Computed values

## Cd₂MgTe₃ [C2], sheared by +1.5% between the [100] and [010] axes
PBEsol results
energy difference ΔE with respect to the unstrained lattice: 0.312 meV/atom
shear component of the stress tensor: 0.222 GPa